First-principles data

Compound; Symmetry; Case; Theory; Result; observed
Co2Ni3; C2/m; -; r²SCAN; "DOS within ~0.4 eV of EF 0.928 states/eV per atom; spin polarization near the Fermi level -70.71 %; Hill-averaged shear modulus GH 106.2 GPa; Young's modulus (Voigt–Reuss–Hill average) 274.0 GPa; max. atomic spin moment ms 1.993 μB; Poisson's ratio (Hill) 0.290"; Co0.4Ni0.6 (alloy, Fm-3m): Young's modulus 199.07 GPa (film, electrodeposited)
NiSe; R-3m; Cu dopant on a Ni site, 1 of 14 replaced; optB88-vdW; DOS within ~0.4 eV of EF 0.763 states/eV per atom; -
Ni3Sc2Si; P63/mmc; neutral Ni monovacancy, calculated in a cell of 36 atoms; SOGGA11; DOS within ~0.4 eV of EF 0.649 states/eV per atom; -
Ag2Au7In2; C2/m; -; PBEsol; DOS within ~0.4 eV of EF 0.301 states/eV per atom; -